Calculated properties

* β-trisilicon tetranitride, Si-site vacancy, charge -3, spin 1/2, about Cs symmetry, nucleus: N with 3 Si at 1.72 to 1.78 Å, 2.83 Å from the atom with the most spin: DD-PBE0 on HSE06 geometries isotropic part of the nitrogen-14 hyperfine tensor 3.67 MHz, ¹⁴N dipolar HFCC A_dip (A∥ = A_iso + 2A_dip) 0.82 MHz, ¹⁴N NQCC -2.75 MHz, spin-up minus spin-down electron count in the atom's Voronoi cell 0.013 electrons
* Si2N2O in Cmc21, vacancy of N, charge -2, spin 1/2, about C1 symmetry, nucleus: N with 3 Si at 1.68 to 1.88 Å, 1.88 Å from the atom with the most spin: r2SCAN on HSE06 geometries (remark: in a test radical the isotropic part was over 25% off the all-electron value) isotropic part of the nitrogen-14 hyperfine tensor 40.9 MHz, ¹⁴N dipolar HFCC A_dip (A∥ = A_iso + 2A_dip) 1.78 MHz
* GaN (gallium mononitride), defect pair of a H interstitial and a F interstitial, charge +1, spin 1/2, about C1 symmetry, nucleus: N with 1 H at 1.02 Å and 2 Ga at 1.89 to 1.90 Å, with the most spin: DD-PBE0 on HSE06 geometries (remark: a lower, rearranged state exists) isotropic part of the nitrogen-14 hyperfine tensor 32.9 MHz, ¹⁴N dipolar HFCC A_dip (A∥ = A_iso + 2A_dip) 40.3 MHz, ¹⁴N NQCC 2.84 MHz, spin-up minus spin-down electron count in the atom's Voronoi cell 0.715 electrons
* BN (boron nitride) in F-43m, B-site vacancy, charge -2, spin 1/2, about C3v symmetry, nucleus: N with 3 B at 1.52 Å, with the most spin: DD-PBE0 on HSE06 geometries isotropic part of the nitrogen-14 hyperfine tensor 56.6 MHz, ¹⁴N dipolar HFCC A_dip (A∥ = A_iso + 2A_dip) 35.6 MHz, ¹⁴N NQCC 2.55 MHz, spin-up minus spin-down electron count in the atom's Voronoi cell 0.665 electrons
* AlN (aluminium nitride), substitutional Si impurity at the N site, charge 0, spin 1/2, about C1 symmetry, nucleus: N with 4 Al at 1.88 to 1.91 Å, 3.13 Å from the atom with the most spin, mean of 2 alike: PBEsol on HSE06 geometries isotropic part of the nitrogen-14 hyperfine tensor 11.1 MHz, ¹⁴N dipolar HFCC A_dip (A∥ = A_iso + 2A_dip) 3.90 MHz, ¹⁴N NQCC 0.24 MHz, spin-up minus spin-down electron count in the atom's Voronoi cell 0.077 electrons